compound; symmetry; system; functional; remark; result
KBiSSe; R3m; neutral Se-on-S antisite defect (Se_S), 28-atom host supercell; HSE; -; "calculated max. energy gap near EF 1.885 eV; calculated HOMO-LUMO energy gap ΔEHL 1.885 eV"
Ba3W2O9; R-3c; Ga on the W site (Ga_W), 1 of 4 replaced; RS-DDH; doubtful; calculated max. energy gap near EF 3.235 eV